InCuOTe (space group P4/nmm, #129) was studied in PBEsol (remark: without LO-TO splitting), where its top optical phonon equals 514 cm-1.

Within PET-MAD-S 1.6+D3(BJ) (machine-learned potential), C14H16N2O6 (space group P-1, #2) (8 GPa) (remark: without LO-TO splitting) is found to have a top optical phonon of 3668 cm-1.

Within MACE-MPA-0 (machine-learned potential), Ti2AlAuO6 (space group P4/mmm, #123) (remark: without LO-TO splitting) is found to have a top optical phonon of 831 cm-1.

Within SevenNet-l3i5 (machine-learned potential), Mn2TiP2 (space group I4/mmm, #139) (remark: doubtful: it relaxed to a cell whose proportions differ from the given one's by over 8%; without LO-TO splitting) is found to have a top optical phonon of 510 cm-1.